Calculated properties

Q: What does HSE06 hybrid DFT give for LaSnO (lanthanum tin oxide) in P4/nmm?
A: The ΔEf is -2.27 eV atom⁻¹.

Task: estimate the r2SCAN meta-GGA result for ordered Ba₀.₁₂₅Sr₀.₈₇₅Ta₄O₁₁ in P312.
Answer: ΔEf -3.22 eV atom⁻¹

Q: What does r2SCAN meta-GGA give for IrAsSe in P2₁3?
A: The ΔEf is -0.61 eV atom⁻¹.

Q: What does r2SCAN meta-GGA give for Hf₃₆NiSi₁₇C₁₈ in Amm2 (no spin)?
A: The ΔEf is -0.83 eV atom⁻¹.

Task: estimate the r2SCAN+rVV10 result for ordered Mg₀.₅Hg₀.₅Te in I-42d.
Answer: ΔEf -0.58 eV atom⁻¹

Q: What does r2SCAN meta-GGA give for UHf₃N₄ (uranium hafnium nitride) in R-3m?
A: The ΔEf is -1.84 eV atom⁻¹.

Q: What does r2SCAN meta-GGA give for LaSm3O6 in Cm?
A: The ΔEf is -3.69 eV atom⁻¹.

Task: estimate the r2SCAN meta-GGA result for PbTcO₃ (lead technetium oxide) in Imma.
Answer: ΔEf -1.51 eV atom⁻¹

Q: What does r2SCAN meta-GGA give for Rh₆Sn₄B (rhodium tin boride) in P6₃/mmc?
A: The ΔEf is -0.50 eV atom⁻¹.

Q: What does r2SCAN meta-GGA give for intermetallic Mg₅Zr₃ in P4/mmm?
A: The ΔEf is 0.00 eV atom⁻¹.

Task: estimate the r2SCAN+U result for Cs2Cu3NiF10 in P-1.
Answer: ΔEf -2.28 eV atom⁻¹

Q: What does r2SCAN meta-GGA give for ThCr2Si2-type LaCo₂P₂ in I4/mmm?
A: The ΔEf is -1.01 eV atom⁻¹.

Task: estimate the r2SCAN meta-GGA result for LiTi₂S₄ (lithium titanium sulfide) in C2/m.
Answer: ΔEf -1.61 eV atom⁻¹

Q: What does r2SCAN+rVV10 give for pyrochlore Y₂Mn₂O₇?
A: The ΔEf is -3.02 eV atom⁻¹.

Task: estimate the r2SCAN+rVV10 result for La6Rh3Ir in P21/m.
Answer: ΔEf -0.64 eV atom⁻¹

Q: What does HSEsol give for ordered Mg₀.₂₅Hg₀.₂₅Cd₀.₅Se in I-42m?
A: The ΔEf is -0.79 eV atom⁻¹.